The ligand transfer F* + Si(CH3)4 → CH3* + SiF(CH3)3, which hands CH3 to a top Li atom (originally bonded to 5 F) on (100) LiF (1.18 nm² surface cell) was studied in r2SCAN+rVV10, where its C-Li separation at the saddle point (bond formed in the reaction) equals 2.08 Å, its Si-F separation at the saddle point (bond formed in the reaction) equals 1.70 Å, its r(Si-C) at the TS, bond broken equals 3.22 Å, its r(F-Li) at the TS, bond broken equals 2.43 Å and its lower bound on the imaginary frequency of the first-order saddle point equals 73 cm^-1.